Simulation summary

At the GGA-PBEsol level, CdHgSTe (space group P3m1, #156) (-1.5% biaxial strain in the (0001) plane, other dimensions held) shows a lowest optical phonon at the zone centre (negative if imaginary) of 16.88 cm⁻¹.

According to PET-OMat-S (machine-learned potential), WNiCuAl (space group P4mm, #99) has a lowest optical phonon at the zone centre (negative if imaginary) of 135.0 cm⁻¹.

According to MACE-MPA-0+D3(BJ) (machine-learned potential), NaAgCl2 (space group P4/mmm) has a lowest optical phonon at the zone centre (negative if imaginary) of 50.60 cm⁻¹.

At the DFT-LDA level, Hf2ZrTiO8 (space group P-4m2, #115) (+2.4% biaxial strain in the (001) plane) shows a lowest optical phonon at the zone centre (negative if imaginary) of -216.8 cm⁻¹ and a mean electronic relative permittivity of 4.898.

According to GGA-PBEsol, CdZnO2 (space group P-4m2, #115) (+1.2% biaxial strain in the (001) plane) has a lowest optical phonon at the zone centre (negative if imaginary) of 96.89 cm⁻¹.

According to GGA-PBEsol, GeSi3 (space group P3m1, #156) (at 1 GPa) has a lowest optical phonon at the zone centre (negative if imaginary) of 77.29 cm⁻¹.

At the GGA-PBEsol level, MgZnO2 (space group I4_1/amd, #141) (+1% uniaxial strain along [100]) shows a lowest optical phonon at the zone centre (negative if imaginary) of 152.3 cm⁻¹, a mean electronic relative permittivity of 4.197 and a long-wavelength refractive index (mean over directions) of 2.049.

At the PET-OMat-S (machine-learned potential) level, VN (space group P6_3/mmc, #194) shows a lowest optical phonon at the zone centre (negative if imaginary) of 255.1 cm⁻¹.

According to PET-OMat-S (machine-learned potential), Ga2AlSbAs2 (space group Cm, #8) has a lowest optical phonon at the zone centre (negative if imaginary) of 64.16 cm⁻¹.

At the MACE-MPA-0 (machine-learned potential) level, Cu3Sn (space group P6_3/mmc, #194) (+3% uniaxial strain along [1-100]) shows a lowest optical phonon at the zone centre (negative if imaginary) of 71.76 cm⁻¹.

According to SevenNet-0 (machine-learned potential), L10 NiPt (space group P4/mmm) has a lowest optical phonon at the zone centre (negative if imaginary) of 141.3 cm⁻¹.

At the PET-MAD-S 1.6 (machine-learned potential) level, HfMo2N3 (space group Cm) shows a lowest optical phonon at the zone centre (negative if imaginary) of 94.46 cm⁻¹.